Calculated properties

Within PBE0-D3(BJ)/SMD//B3LYP-D4, neutral aqueous hydrolysis of Si(OH)2F–OSi(OH)3 (a cluster mimicking SiO2) at the Si–O bond (6 additional explicit water molecules, pure water, associative mechanism) (remark: this method missed its lab check; the change with temperature is unreliable) is found to have a log10 of the Eyring rate per bond in s⁻¹ (80 °C, in pure water) of 5.0 and a log10 of the Eyring rate per bond in s⁻¹ (160 °C, in pure water) of 4.6. the 1/2[1 -1 1] APB on the (3 1 0) plane of CsCl-type OsAl was studied in r2SCAN + Landauer transport (remark: this method missed its lab check on pure metals' clean boundaries), where its specific resistance equals 2.22 fΩ m², its mean electron reflection probability equals 74.3 % and its Landauer conductance per area equals 0.3353 ×10¹⁵ S/m². V_O–H complex near the a-HfO2/a-SiO2 interface (1.5 Å into the a-SiO2 from interface 1) was studied in hybrid DFT (HSE06) (remark: one site in one model; not checked against measurements), where its binding energy (positive if bound) relative to interstitial H 4.0 Å into the amorphous SiO2 (Fermi level at mid-gap of amorphous HfO2) equals 1.21 eV. gaseous SiF3Br (name: bromotrifluorosilane) was studied in binary-encounter-Bethe (BEB) theory on G0W0 levels//ωB97X-D3(BJ) (remark: not checked against measurements), where its total electron-impact ionization cross section at 200 eV equals 7.73 Å², its total electron-impact ionization cross section at 500 eV equals 4.85 Å² and its total electron-impact ionization cross section at 1000 eV equals 3.03 Å². a Ge DB backed by three Ge atoms near the Ge(001)/GeO2 interface (0.9 Å into the Ge from interface 1, total charge 0, reaction: Ge-Cl + H2O → Ge-OH + HCl) was studied in DFT (r2SCAN) (remark: one path at one site in one model; not checked against measurements), where its energy of the initial state relative to the neutral passivated site alone and H2O in the gas equals -0.25 eV and its energy of the transition state relative to the neutral passivated site alone and H2O in the gas equals 0.70 eV. a 6-atom Re cluster on monolayer WS2 (unreacted with the surface) was studied in DFT-PBEsol (remark: the same calculation in r2SCAN+rVV10 missed its lab check), where its energy of the heaped or upright form less the flat-lying form equals -3.13 eV. Within RPBE, Cu at the W(001)/TiN(001) coincidence interface (Γ = 1/0.80 atoms/nm², 8:9 interface supercell, twisted by 45°, TiN lattice strained -0.2% and -0.2%) (remark: the same calculation in r2SCAN missed its lab check; an idealized interface, with no sites tried inside the TiN) is found to have a Rice-Wang change in the work of separation per solute atom (negative if embrittling) (solute on the W fracture surface) of -0.31 eV. A Ru atom (in a molecule with no bond to the surface; bonded to 10 C) of intact adsorbed Ru(EtCp)2 on hydroxyl-terminated α-Al2O3(0001) at a bridging OH coverage of 15.3 nm⁻² (surface coverage 0.73 nm⁻²) was studied in HSE06 ΔSCF on r2SCAN+rVV10 geometries (remark: not checked against measurements; less sure for a transition metal in a compound), where its core-level Ru 3d5/2 binding-energy shift (relative to Ru bonded to 10 C in gaseous Ru(EtCp)2) equals -0.79 eV. Ti on Si's site next to interstitial H in β-Si3N4 [P63/m] (net spin 0 μB at charge -1 and 1 μB at charge -2) was studied in HSE06 + one-dimensional multiphonon theory (remark: other routes probably dominate; such values missed their lab check badly, and real capture can be far faster), where its direct multiphonon capture cross-section at 300 K (electron capture at charge -1) equals 3.5e-23 cm², its direct multiphonon capture cross-section at 150 K (electron capture at charge -1) equals 4.8e-24 cm², its direct multiphonon capture cross-section at 450 K (electron capture at charge -1) equals 9.4e-23 cm², its direct multiphonon capture coefficient at 300 K (electron capture at charge -1) equals 4.8e-16 cm³/s and its activation energy of the capture cross-section near 300 K (electron capture at charge -1) equals 0.07 eV. Li on Zr's site in monoclinic ZrO2 [P21/c] (charge -3, C1 symmetry) was studied in DFT (r2SCAN), where its bond length Li-O (the shortest at the defect) equals 1.946 Å and its net spin moment equals 0 μB. O on the N site (O_{N}) in sinoite (Si2N2O) (total magnetic moment 1 μB for q = 0 and 0 μB for q = -1, metastable configuration at q = -1) was studied in DD-r2SCAN (remark: one charge is never the lowest (negative U); such values missed their lab check), where its emission width at 0 K (electron capture at charge 0) equals 0.71 eV and its emission width at 0 K (hole capture at charge -1) equals 0.72 eV. Within rev-vdW-DF2, the band of the Ru-C stretch of C bonded to O, Ru and two W (the lower in wavenumber of 2 such; one mode per cell) at the reacting site after the step Ru(dmbd)(CO)3 → Ru(dmbd)(CO)2* + CO* (dmbd = 2,3-dimethylbutadiene) on adsorbate-free W(110) (cell area 1.1 nm²) (remark: not checked against measurements; the product may have lower forms) is found to have an infrared intensity (per cell, field normal to the surface) of 0.7 km/mol. Ir substituting for Si (Ir_{Si}) in nickel silicide (NiSi2) [#225] was studied in RPBE on r2SCAN geometries (remark: not checked against measurements; may not be converged with the cell's size), where its solution energy (against bulk Ir and bulk Si) equals -0.43 eV. Within r2SCAN ΔSCF, a Ga atom (with a share of the trapped electrons; neighbours O at 1.89, 1.91 and 1.94 Å; nearest metal Zn at 2.56 Å; 1.51 Å from the defect) at an O vacancy with one H 2.1 Å away (charge -1; as H on metal; the missing O was bonded to 1 Ga and 2 Zn; the metals nearest to the vacant site are Ga at 1.5 Å, Zn at 1.6 Å, Zn at 1.9 Å, Ga at 3.3 Å and Zn at 3.4 Å) in a-In–Ga–Zn–O with cation ratio In:Ga:Zn = 1:1:4 (remark: not checked against measurements; a learned potential made the glass; it may ionize in a larger cell; metals trap two of the electrons, and in HSE06 such forms are almost never as stable as charge +1; without the cell's charged background, about 0.2 eV higher per unit of positive charge) is found to have a core-level Ga 2p binding-energy shift (relative to its element's mean in the defect-free film) of -0.30 eV. Within rev-vdW-DF2, a parallel bilayer of MgBr2 on SnSe2 in AbC AbC stacking (sites lettered from the bottom, anions in capitals, strained to a common lattice) (remark: not checked against measurements) is found to have an electrostatic potential step (vacuum above minus below) of 155.0 mV, an interlayer shear mode of rigid layers of 14.6 cm-1 and an interlayer breathing mode of rigid layers of 28.6 cm-1. Within B3LYP-D4/C-PCM, the first transition state in the aqueous cleavage of the Ti-N bond of TiF3-NH2 (a cluster model of the oxidised surface of a nitride of Ti) by H3PO4 (3 further explicit waters, etchant at 1 mol/L, a path on which the metal first binds the new group; at this point: Ti-O forms) is found to have a Ti-N distance (bond to the leaving group) of 2.154 Å, a magnitude of the imaginary frequency of 43 cm-1, a Ti-O distance (forming bond) of 3.249 Å and an angle between the forming bond and the bond to the leaving group of 63 degrees.